Calculated properties

[HSE06] oxygen vacancy near the HfO2/GaAs(110) interface, 4.2 Å deep in a-HfO2 from interface 1 (top (110) surface of GaAs), 4-fold Hf-coordinated site (remark: one site in one model; one charge is only metastable; the defect moves or rebonds away from this site; not converged with the cell's size; a lower structure may be missing; this method missed its lab check; includes rebonding): configuration-coordinate difference ΔQ between the +2 and +1 charge states = 27.5 amu^½ Å
[PBEsol on HSE06 geometries] bixbyite In2O3 in Ia-3, Au on In's site, charge +1, spin 1/2, on the In site with 6 O at a mean 2.18 Å, about Ci symmetry, nucleus: In with 6 O at 2.13 to 2.23 Å, 3.87 Å from the atom with the most spin, mean of 2 alike (remark: this charge is never the stable one; rough, as it's sensitive to the k-mesh; the isotropic part lacks core polarization): isotropic part of the ¹¹⁵In hyperfine interaction = -0.08 MHz, axial hyperfine parameter b for indium-115 (with A∥ = a + 2b) = 3.12 MHz